Sc(HPO4)(H2PO4)·H2O (P21/c) by r2SCAN meta-GGA => average electron effective mass 10.00 mₑ